ZnInGaO4 (indium gallium zinc oxide) (space group R3m, rhombohedral), Ag_Zn defect by r²SCAN (remark: the spin is unsure) → number of unpaired spins in charge state +1 0.0, number of unpaired spins in charge state 0 1, number of unpaired spins in charge state -1 0.0, on-site magnetic moment of Ag in the 0 charge state, integrated over the PAW sphere 0.44 μ_B
Si3N4/Si(111), N atom (bonded to 3 Si at 1.67 to 1.74 Å; 4.0 Å into the amorphous Si3N4 from the interface) in a stack by HSE06 ΔSCF (remark: atoms' shifts narrowly missed their lab check; one small model of the interface) → N 1s CLS vs. mean BE inside a-Si3N4 -0.43 eV
AlN (aluminum nitride) (space group P6_3mc, hexagonal), wurtzite, equibiaxial tensile strain in the (10-10) plane, out-of-plane stress relaxed by GGA-PBEsol (remark: not checked against measurements) → ideal biaxial strength (first maximum of the true stress) 38.0 GPa, biaxial engineering strain ε_peak corresponding to the peak stress 16 %
CHCHCHCHCH adsorbed on NiSi(111) exposing both Ni and Si atoms by rev-vdW-DF2 (remark: this method missed its lab check) → formation energy relative to CH4(g) and H2(g) 4.73 eV
calcium-doped TiO2 anatase with interstitial hydrogen (1 Ca in place of Ti and 2 H_int in 16 formula units), most stable configuration found, fully relaxed cell, C2 symmetry, ideal anatase axes with a ≤ b by DFT-LDA (remark: not checked against measurements) → a-axis lattice constant 3.752 Å, length of lattice vector b 3.752 Å, c-axis length 9.693 Å, volume per formula unit 34.11 Å3, largest deviation of α, β or γ from 90° 0.3 deg
individual W atom on a free-standing 1H-MoSe2 membrane with a hole of one Mo atom and the six Se atoms bonded to it, at its landing site by r2SCAN+rVV10 (remark: this method missed its lab check) → distance of the atom from the monolayer mid-plane 0.51 Å
the gas-phase dissociation C3F3⁻ → CF2 + C2F⁻, parent molecule: trifluoropropargyl radical by ωB97M-V//ωB97X-D3(BJ) (remark: not checked against measurements) → E_diss at 0 K 2.93 eV
hydrolysis of the B-O bond in BF2-OSi(OH)3 (a borosilicate glass cluster model) by water in aqueous solution, 3 additional explicit water molecules, pure water, associative mechanism by r2SCAN-D4/SMD//B3LYP-D4 (remark: this method missed its lab check) → Gibbs free energy of the reactant complex relative to the separated reactants at 25 °C 1.9 kJ mol⁻¹, Gibbs free energy at 25 °C of adduct intermediate Int1 referenced to the infinitely separated reactants -43.1 kJ mol⁻¹, ΔG‡ of TS2 (3 H transfers) measured from the separated reactants at 25 °C -24.3 kJ mol⁻¹, Gibbs free energy of the second intermediate (adduct) relative to the separated reactants at 25 °C -21.8 kJ mol⁻¹, Gibbs free energy change from the isolated reactants to transition state 3 (boron–oxygen bond scission) at 25 °C 2.4 kJ mol⁻¹, G_rel of the product complex (25 °C, reference: infinitely separated reactants) -29.1 kJ mol⁻¹